First-principles data

r²SCAN on r²SCAN+rVV10 geometries predicts that an N atom (in C4H12N2Sb; bonded to 2 C and Sb; one of 2 alike) of the adsorbed product of the step O-H* + Sb(NMe2)3 → O-Sb(NMe2)2* + HNMe2 on silanol-terminated SiO₂ (α-cristobalite, (101) face) with 4.9 single ≡Si–OH sites per nm² (coverage 0.61 × 10¹⁴ cm⁻²) (remark: the product may have lower forms) has a Bader charge on N in the ground state of -1.32 e and a max–min spread in initial-state N 1s chemical shifts among like atoms of 0.21 eV. r²SCAN+rVV10 predicts that diamond(100)-(2×1), with one H on each dimer atom, after replacing 15.8 H per nm² by Br (in-plane supercell area: 1.01 nm2) (remark: a rebuilt layer, which a real surface needn't reach) has a number of cleaved back bonds in the supercell of 20.